Calculated properties

| formula | space group | method | remark | mixing energy relative to BaCaZnS3 and BaCaCdS3 in the Cmcm structure [meV/atom] |
|---|---|---|---|---|
| Ba2Ca2ZnCdS6 | Amm2 | DFT (r2SCAN) | doubtful: the cell and its end members may not have kept one structure | 2.108 |